compound	symmetry	case	method	remark	result	experimental value
hexagonal gallium(III) phosphide (11-20) surface	-	7.8 Å film	HSE06@PBE	-	electron affinity 3.5 eV	GaP (cubic, F-43m): electron affinity = 4 eV
rock-salt YBi	Fm-3m	(001) surface, 12.5 Å film	DFT (PBEsol)	-	density of states within about 0.2 eV of the Fermi energy 0.141 states/eV per atom	-
rhombohedral TiW4 (0001) surface	R-3m, no. 166	13.8 Å film	WC	doubtful: it includes the strain energy of another functional's geometry	surface formation energy 3.5 J m-2	-
monoclinic InGaPAs (010) surface	Cm, no. 8	8.3 Å film	PW91	-	electron affinity 3.8 eV	-
orthorhombic Sc2InN3 (001) surface	Immm, no. 71	14.4 Å film	PET-MAD-S 1.6 (machine-learned potential)	-	surface formation energy 2.9 J m-2	-
monoclinic Cu3Al (010) surface	P21/m, no. 11	6.7 Å film	DFT (PBEsol)	doubtful	density of states within about 0.2 eV of the Fermi energy 0.332 states/eV per atom	-
orthorhombic ordered W0.5Mo0.5 (010) surface	Cmmm, no. 65	4.4 Å film	LDA (VWN)	doubtful: it includes the strain energy of another functional's geometry	surface formation energy 3.3 J m-2	-
orthorhombic Mg2BeB2O6	Pnn2, no. 34	-	DFT (PBEsol)	doubtful	hole eff. mass (directional harmonic avg.) 2.422 mₑ	-